Computed values

formula & symmetry & functional & result \\
\hline
C10H7FN2O2 & No. 4 & r2SCAN+rVV10 & average volume of carbon atoms by Bader partitioning 9.0 Å3; average volume of hydrogen atoms by Bader partitioning 5.1 Å3; average volume of oxygen atoms by Bader partitioning 19.1 Å3; average volume of nitrogen atoms by Bader partitioning 13.9 Å3; average volume of fluorine atoms by Bader partitioning 16.9 Å3 \\
Ru4Ti3Zn & No. 123 & r2SCAN meta-GGA & average volume of titanium atoms by Bader partitioning 9.0 Å3; average volume of ruthenium atoms by Bader partitioning 18.7 Å3; average volume of zinc atoms by Bader partitioning 11.3 Å3 \\
CoGe2NiY & No. 119 & r2SCAN meta-GGA & average volume of yttrium atoms by Bader partitioning 15.1 Å3; average volume of cobalt atoms by Bader partitioning 13.8 Å3; average volume of nickel atoms by Bader partitioning 14.0 Å3; average volume of germanium atoms by Bader partitioning 18.3 Å3 \\
Au5Si & No. 1 & r2SCAN meta-GGA & average volume of gold atoms by Bader partitioning 20.2 Å3; average volume of silicon atoms by Bader partitioning 10.5 Å3 \\